zinc-blende GaAs, nearest-neighbor H$_\text{i}$–N$_\text{As}$ pair, charge 0, C3v symmetry, local vibrational mode: the 4th highest of 4 by r²SCAN → Δω$_{harm}$ (H→D at the defect) -11.6 cm⁻¹, harmonic frequency ratio r = ω(H)/ω(D) for deuterium substitution of the defect's hydrogen 1.030, isotopic shift in harmonic frequency on replacing the defect's ¹⁴N with ¹⁵N -11.4 cm⁻¹